| Formula | Symmetry | System | Functional | Result |
|---|---|---|---|---|
| tetragonal Rb2TeBr6 | I4/m | - | r2SCAN+rVV10 | electrons per atom (filled shells, Rb 4p) 6.0; band centre from the valence band top (filled shells, Rb 4p) -9.77 eV; electrons per atom (filled shells, Te 5s) 2.0; band centre from the valence band top (filled shells, Te 5s) -10.87 eV; electrons per atom (filled shells, Te 5p) 2.9; electrons per atom (filled shells, Br 4p) 5.4 |
| AuSn2 | Pnnm | 119Sn Mössbauer spectrum | r²SCAN | isomer shift against CaSnO3 or SnO2 (Sn) 2.33 mm/s; quadrupole splitting (Sn) -0.83 mm/s; field gradient Vzz (Sn) 9.06 ×10²¹ V/m²; field gradient's asymmetry (Sn) 0.81 |